Si3GeN4O2 (space group P1) was studied in LDA (remark: doubtful: it includes the strain energy of another functional's geometry), where its energy of mixing from Ge2N2O and Si2N2O in the Cc structure equals 4.030 meV/atom.